B6ScV2(10-10) surface in P6/mmm, 9.1 Å film; MVS; average DOS within approximately ±0.2 eV of the Fermi level: 0.318 states/eV per atom
Nb9Te16Se2 in P1, close pair; DFT (r2SCAN); average DOS within approximately ±0.4 eV of the Fermi level: 0.432 states/eV per atom; pair binding energy (negative = bound): -0.076 eV